Compound; Space group; System; Method; Remark; Surface energy [J/m2]; experiment
HfTiN; Pmn21; (100) surface, 6.2 Å film; PET-MAD-S 1.6 (machine-learned potential); -; 2.6; -
AuCuGe2; P-3m1; (10-10) face, d_slab = 3.4 Å; PBE; -; 0.5; -
ilmenite-type ZnSnO3; R-3; (0001) face, d_slab = 9.4 Å; rigid-ion Morse (force field); -; 0.9; -
TiWC; P3m1; (11-20) face, d_slab = 7.5 Å; LDA; doubtful: it includes the strain energy of another functional's geometry; 3.9; -
Ta2TiVC4; C2/m; (0 1 0) face, d_slab = 4.6 Å; PBEsol; -; 3.8; -
CoCu; C2/m; (1 0 0) face, d_slab = 12.1 Å; PBEsol; -; 2.0; -
AlH3; R-3c; (11-20) surface, 9.0 Å film; PBEsol+D3(BJ); doubtful: it includes the strain energy of another functional's geometry; 0.9; -
Au; Fm-3m; (001) surface, 8.2 Å film; optB88-vdW; -; 1.1; Au (Fm-3m): mean surface energy 1.41 J/m² (at melting point, in vacuum, zero creep)
ZnSnSb2; I-42d; (110) surface, 8.8 Å film; LDA; -; 0.6; -
SrPdZnSi2; I-4m2; (1 0 0) face, d_slab = 6.4 Å; LDA; doubtful: it includes the strain energy of another functional's geometry; 1.3; -
Si2GeN4; P21/m; (010) surface, 7.4 Å film; PBE; doubtful: it includes the strain energy of another functional's geometry; 2.4; -
beta-Ga2O3; C2/m; (100) surface, 18.2 Å film; rSCAN; doubtful: it includes the strain energy of another functional's geometry; 0.8; -